When the (0001) surface of Cu3Sn in P63/mmc is calculated with DFT-r2SCAN (remark: on (0001), next to Cu and Sn), the H2 dissociated-state energy with the fragments next to each other (r2SCAN meta-GGA) is 0.70 eV. We ran DFT-r2SCAN on the (100) surface of Sc6Ga2N in Fm-3m (remark: on the Sc4N side of (100), next to Sc) and found that its H2 dissociated-state energy with the fragments next to each other (r2SCAN meta-GGA) is -2.24 eV. When the (001) surface of La5RuTe4 in I4/m is calculated with DFT-r2SCAN (remark: on (001), next to La and Ru), the H2 dissociated-state energy with the fragments next to each other (r2SCAN meta-GGA) is -1.78 eV. When the (01-15) surface of MnCo2Ga4 in R-3m is calculated with DFT-r2SCAN (remark: on (01−15), next to Co), the H2 dissociated-state energy with the fragments next to each other (r2SCAN meta-GGA) is -0.60 eV. When the (113) surface of Ca2AuGa5 in Amm2 is calculated with DFT-r2SCAN (remark: on the AuGa side of (113), next to Ca and Ga), the H2 dissociated-state energy with the fragments next to each other (r2SCAN meta-GGA) is -0.59 eV. We ran DFT-r2SCAN on the (001) surface of Mn6FeZnN2 in P4/mmm (remark: on the MnZn side of (001), next to Mn and Zn) and found that its H2 dissociated-state energy with the fragments next to each other (r2SCAN meta-GGA) is -0.05 eV. We ran DFT-r2SCAN on the (110) surface of RhGa5 in I4/mcm (remark: on the first side of (110), next to Rh) and found that its H2 dissociated-state energy with the fragments next to each other (r2SCAN meta-GGA) is -0.01 eV. We ran DFT-r2SCAN on the (11-20) surface of Bi3InTe6 in R3m (remark: on (11−20), nearest to Bi and Te) and found that its H2 dissociated-state energy with the fragments next to each other (r2SCAN meta-GGA) is 0.61 eV. When the (10-10) surface of Hf4Al3 in P6/mmm is calculated with DFT-r2SCAN (remark: on the Hf2Al side of (10−10), next to Al and Hf), the H2 dissociated-state energy with the fragments next to each other (r2SCAN meta-GGA) is -1.63 eV. We ran DFT-r2SCAN on the (0001) surface of BaPb3O4 in P-3m1 (remark: on (0001), next to Ba, O and Pb) and found that its H2 dissociated-state energy with the fragments next to each other (r2SCAN meta-GGA) is 0.25 eV. We ran DFT-r2SCAN on the (011) surface of SrMo5O8 in P21/c (remark: on (011), next to Mo and O) and found that its H2 dissociated-state energy with the fragments next to each other (r2SCAN meta-GGA) is -0.70 eV. We ran DFT-r2SCAN on the (001) surface of La3O3Se in C2/m (remark: on (001), next to La) and found that its H2 dissociated-state energy with the fragments next to each other (r2SCAN meta-GGA) is -1.99 eV. We ran DFT-r2SCAN on the (131) surface of FeSiB in Cmcm (remark: on (131), next to B, Fe and Si) and found that its H2 dissociated-state energy with the fragments next to each other (r2SCAN meta-GGA) is -0.50 eV. We ran DFT-r2SCAN on the (101) surface of Sc3InS in Pnma (remark: on (101), next to Sc) and found that its H2 dissociated-state energy with the fragments next to each other (r2SCAN meta-GGA) is -1.93 eV. We ran DFT-r2SCAN on the (101) surface of K3VO4 in I-42m (remark: on (101), nearest to O) and found that its H2 dissociated-state energy with the fragments next to each other (r2SCAN meta-GGA) is 0.40 eV. When the (112) surface of Ca2Ga3 in Immm is calculated with DFT-r2SCAN (remark: on (112), next to Ca and Ga), the H2 dissociated-state energy with the fragments next to each other (r2SCAN meta-GGA) is -0.67 eV. We ran DFT-r2SCAN on the (011) surface of NaAuGe in Imm2 (remark: on the NaAu side of (011), next to Au and Na) and found that its H2 dissociated-state energy with the fragments next to each other (r2SCAN meta-GGA) is 0.34 eV. When the (100) surface of Ti3AlC in Pm-3m is calculated with DFT-r2SCAN (remark: on the TiAl side of (100), next to Al and Ti), the H2 dissociated-state energy with the fragments next to each other (r2SCAN meta-GGA) is -0.78 eV. When the (0001) surface of Mg6CdIn in P-6m2 is calculated with DFT-r2SCAN (remark: on the Mg3In side of (0001), nearest to In and Mg), the H2 dissociated-state energy with the fragments next to each other (r2SCAN meta-GGA) is 0.19 eV. We ran DFT-r2SCAN on the (010) surface of AgGaTeSe in Cc (remark: on (010), next to Ga and Se) and found that its H2 dissociated-state energy with the fragments next to each other (r2SCAN meta-GGA) is 0.37 eV. We ran DFT-r2SCAN on the (001) surface of AgAl3As2Te2 in P-4m2 (remark: on (001), nearest to Ag and Te) and found that its H2 dissociated-state energy with the fragments next to each other (r2SCAN meta-GGA) is 1.58 eV. When the (010) surface of La2Cu2O5 in Pbam is calculated with DFT-r2SCAN (remark: on (010), next to Cu and O), the H2 dissociated-state energy with the fragments next to each other (r2SCAN meta-GGA) is -0.02 eV. When the (10-1) surface of Zr2CoAs in P21/m is calculated with DFT-r2SCAN (remark: on (10−1), nearest to Co and Zr), the H2 dissociated-state energy with the fragments next to each other (r2SCAN meta-GGA) is -1.03 eV. We ran DFT-r2SCAN on the (0001) surface of Y4SnN3 in P63/mmc (remark: on the Y side of (0001), next to Y) and found that its H2 dissociated-state energy with the fragments next to each other (r2SCAN meta-GGA) is -2.49 eV. We ran DFT-r2SCAN on the (101) surface of dizirconium silicide in I4/mcm (remark: on (101), next to Si and Zr) and found that its H2 dissociated-state energy with the fragments next to each other (r2SCAN meta-GGA) is -1.50 eV. We ran DFT-r2SCAN on the (100) surface of Ag2GeTe2Se in Cmc21 (remark: on (100), next to Ge and Se) and found that its H2 dissociated-state energy with the fragments next to each other (r2SCAN meta-GGA) is 0.78 eV and its ETS for H2 dissociation in r2SCAN is 1.34 eV. We ran DFT-r2SCAN on the (101) surface of Ag2Al2TeS3 in C2 (remark: on (101), next to Al and S) and found that its H2 dissociated-state energy with the fragments next to each other (r2SCAN meta-GGA) is -0.38 eV. We ran DFT-r2SCAN on the (10-10) surface of Cr2GaN in P63/mmc (remark: on (10−10), next to Cr and Ga) and found that its H2 dissociated-state energy with the fragments next to each other (r2SCAN meta-GGA) is -0.30 eV.